Computed values

crystal, system, functional, remark, "E_rem, lowest value among the sites found, any ligands sourced from the surface [eV]"
"partially I-substituted Si(111):H (one H per top Si atom, 2.6 H nm⁻² exchanged for I)", "removal of one surface atom as SiI2(g), 1.15 nm² cell", RPBE//r2SCAN+rVV10, not checked against measurements; an upper bound, 5.50
bare Ge(100)-p(2×2) buckled-dimer surface, "removal of one surface atom as Ge(g), 1.28 nm² cell", RPBE//r2SCAN+rVV10, not checked against measurements; an upper bound, 4.04
Al(110) + 8.9 Br/nm² (adsorbed on the bare surface), "removal of one surface atom as AlBr2(g), 0.90 nm² cell", RPBE//r2SCAN+rVV10, "not checked against measurements; a rebuilt layer, which a real surface needn't reach; an upper bound", 1.64
initially clean anatase TiO2(101) after adsorption of 1.7 HCl/nm², "removal of one surface atom as H2O(g), 1.16 nm² cell", r2SCAN+rVV10, not checked against measurements; an upper bound, 2.15
initially bare InP(110) surface at HCl coverage of 4.1 nm⁻², "removal of one surface atom as InCl(g), 1.47 nm² cell", rev-vdW-DF2//r2SCAN+rVV10, not checked against measurements; an upper bound, 2.75
"initially bare Ru(0001), after adsorbing 15.9 Br per nm²", "removal of one surface atom as RuBr3(g), 0.76 nm² cell", rev-vdW-DF2//r2SCAN+rVV10, "not checked against measurements; a rebuilt layer, which a real surface needn't reach; an upper bound", 2.37
"initially bare Si0.5Ge0.5(100), with buckled dimers (p(2×2)), after adsorbing 6.5 HCl per nm²", "removal of one surface atom as GeCl4(g), 1.23 nm² cell", r2SCAN+rVV10, "not checked against measurements; a rebuilt layer, which a real surface needn't reach; an upper bound; one random arrangement of the alloy", 4.58
"HF-dosed hydroxylated m-ZrO2(-111), 4.5 bridging OH/nm² before dosing and 4.5 HF/nm² adsorbed", "removal of one surface atom as H2O(g), 1.33 nm² cell", HSE06//r2SCAN+rVV10, "not checked against measurements; a rebuilt layer, which a real surface needn't reach; an upper bound", 1.09
"initially bare wurtzite ZnO(10-10), after adsorbing 8.9 H per nm²", "removal of one surface atom as H2O(g), 1.34 nm² cell", r2SCAN+rVV10, not checked against measurements; an upper bound, 1.86
single layer of MoS2 in which 8.6 S per nm² have been exchanged for F, "removal of one surface atom as MoF6(g), 1.40 nm² cell", r2SCAN+rVV10, "not checked against measurements; a rebuilt layer, which a real surface needn't reach; an upper bound", 12.63
initially clean monoclinic HfO2(-111) with 6.9 O per nm² each replaced by 2 Cl, "removal of one surface atom as HfCl4(g), 1.31 nm² cell", RPBE//r2SCAN+rVV10, "not checked against measurements; a rebuilt layer, which a real surface needn't reach; an upper bound", -0.72
"fluorinated α-Al2O3 (0001) surface, bridging F density 15.3 nm⁻², following replacement of 2.9 O nm⁻² at 2 F per O", "removal of one surface atom as AlF3(g), 1.37 nm² cell", rev-vdW-DF2//r2SCAN+rVV10, "not checked against measurements; a rebuilt layer, which a real surface needn't reach; an upper bound", 2.35